First-principles data

bare wurtzite ZnO(10-10) surface, surface O atom (bonded to 3 Zn, and to Ge of the adsorbate; level with the adsorbate-free surface's top heavy atom) beside reacted GeH4 (split into GeH3 (on O) and H (on Zn)), surface coverage 0.75 nm⁻² by r²SCAN+rVV10 (remark: other products may be lower) => min. O-Zn bond distance 2.01 angstrom, longest O–Zn bond 2.20 angstrom, surface–adsorbate O–Ge bond length 1.80 angstrom